Computed values

Crystal & Symmetry & Case & Method & Result \\
\hline
TiF & R-3m & sheet, 2 layers & r2SCAN+D3(BJ) & work function 4.09 eV \\
beta-SiZr & Cmcm, #63 & Ga substitutional on Si (Ga_Si), sublattice concentration 1/12 & r2SCAN+SOC & density of states within about 0.4 eV of the Fermi level 0.300 states/eV per atom \\
Cu4In4La3 & I-43m, #217 & - & DFT (PBEsol) & density of states within about 0.4 eV of the Fermi level 0.524 states/eV per atom \\
Al5Cu2Ni3(100) & Cmmm, #65 & 4.1 Å thick layer & DFT (PBEsol) & work function 4.72 eV \\